Computed values

Crystal  Space group  Case  Functional  Remark  Result
PbTiO3  C2/m  (010) surface, 5.7 Å film  DFT-LDA  doubtful: it includes the strain energy of another functional's geometry  specific surface energy 0.85 J/m²
orthorhombic KAuSe(010) surface  Cmcm  t_film = 16.3 Å  r2SCAN+D3(BJ)  doubtful: it includes the strain energy of another functional's geometry  specific surface energy 0.33 J/m²
Zr2Ti4NbN7  Immm  -  DFT (PBEsol)  -  formation enthalpy -1.78 eV atom⁻¹
tetragonal Pt5Au  P4/mmm  Ni_Pt (site 3 of 3), substituted fraction x = 1/20  HSE06 hybrid DFT  -  D(E) averaged from about 0.4 eV below to about 0.4 eV above EF 0.576 states/eV per atom; spin polarization near the Fermi level -41.01 %; net spin magnetic moment per cell 11.34 μB; maximum spin magnetic moment on a single atom 1.460 μB
tetragonal Hf4TiN4  I4/m  -  PET-MAD-S 1.6 (machine-learned potential)  -  lowest zone-centre optic mode frequency (negative when imaginary) 127.0 cm-1
CaIr2Si  I41/amd  neutral Ca vacancy, 32-atom cell  DFT (PBEsol)  -  D(E) averaged from about 0.4 eV below to about 0.4 eV above EF 0.479 states/eV per atom
tetragonal Ir4Rh5Ni  P4/mmm  -  HSE06 hybrid DFT  -  net magnetic moment μ 0.09 μB per atom
HRhS2  Pmn21  sheet, 2 layers  rVV10  -  hole eff. mass (directional harmonic avg.) 1.280 m_e